First-principles data

an O vacancy with 2 La in place of 2 Hf beside it near the interface of monoclinic HfO2(001) on amorphous SiO2, 0.7 Å into the monoclinic HfO2 from interface 1 / HISS (remark: one site in one model; a metastable level in HSE06; involves a charge at which the stack's own anions bond to each other; the same calculation in HSE06 missed its lab check) / (+2/+1) charge transition level above the VBM of monoclinic HfO2: 1.31 eV